orthorhombic MoTe4W (Cmm2, No. 35) / r2SCAN+rVV10 / average Bader volume of W: 16.9 Å³ / average Bader volume of Mo: 16.0 Å³ / average Bader volume of Te: 31.2 Å³
triclinic C12H9BrCl3NO (P-1, No. 2) / r2SCAN+rVV10 / average Bader volume of C: 9.9 Å³ / average Bader volume of H: 5.4 Å³ / average Bader volume of O: 16.2 Å³ / average Bader volume of N: 15.2 Å³ / average Bader volume of Br: 37.2 Å³ / average Bader volume of Cl: 29.3 Å³
trigonal Ag2Mg6Zn (P-3m1, No. 164) / r2SCAN / average Bader volume of Mg: 8.4 Å³ / average Bader volume of Ag: 45.7 Å³ / average Bader volume of Zn: 30.4 Å³
monoclinic LiNaO6P2 (C2/c, No. 15) / r2SCAN / average Bader volume of Na: 7.8 Å³ / average Bader volume of Li: 3.2 Å³ / average Bader volume of P: 2.9 Å³ / average Bader volume of O: 16.3 Å³
trigonal F5OTi2 (P3221, No. 154) / r2SCAN+U / average Bader volume of Ti: 7.4 Å³ / average Bader volume of O: 16.8 Å³ / average Bader volume of F: 15.1 Å³
monoclinic FeMn3O16P4 (Cm, No. 8) / r2SCAN+U / average Bader volume of Mn: 8.5 Å³ / average Bader volume of Fe: 7.9 Å³ / average Bader volume of P: 2.7 Å³ / average Bader volume of O: 14.4 Å³
monoclinic PdSb4 (P21/c, No. 14) / r2SCAN+rVV10 / average Bader volume of Pd: 20.4 Å³ / average Bader volume of Sb: 27.8 Å³
rhombohedral AlBa2Ir3O12 (R-3m, No. 166) / r2SCAN / average Bader volume of Ba: 27.2 Å³ / average Bader volume of Al: 3.0 Å³ / average Bader volume of Ir: 10.8 Å³ / average Bader volume of O: 13.0 Å³
triclinic Bi4O7 (P-1, No. 2) / r2SCAN / average Bader volume of Bi: 17.6 Å³ / average Bader volume of O: 14.5 Å³
orthorhombic copper gallium oxide (Pna21, No. 33) / r2SCAN / average Bader volume of Cu: 13.3 Å³ / average Bader volume of Ga: 8.6 Å³ / average Bader volume of O: 12.9 Å³
TiPtIn (P-62m) / r2SCAN / average Bader volume of Ti: 11.2 Å³ / average Bader volume of Pt: 23.7 Å³ / average Bader volume of In: 17.9 Å³
monoclinic Hf2MnNa2Se6 (C2/m, No. 12) / r2SCAN+rVV10 / average Bader volume of Na: 9.4 Å³ / average Bader volume of Mn: 12.4 Å³ / average Bader volume of Hf: 13.1 Å³ / average Bader volume of Se: 34.4 Å³